Simulation summary

gaseous CuCl2, name: copper dichloride; PBE0-D3(BJ)//ωB97X-D3(BJ) (remark: not checked against measurements; the double hybrid and the other functionals disagree); vertical electron affinity (VEA): 3.93 eV; AEA: 3.97 eV; VDE (anion): 4.11 eV
gaseous AlH, name: aluminium monohydride; CCSD(T)//ωB97X-D3(BJ) (remark: not checked against measurements); vertical electron affinity (VEA): 0.19 eV